According to DD-r2SCANH with spin-orbit coupling, Ag₂MoO₄ (silver molybdate) (Fddd) has an offset of the lowest direct gap above the band gap computed with DD-r²SCANH of 0.00 eV.

At the DD-r2SCANH level, MgSc2O4 (Fd-3m) shows an offset of the lowest direct gap above the band gap computed with DD-r²SCANH of 0.00 eV.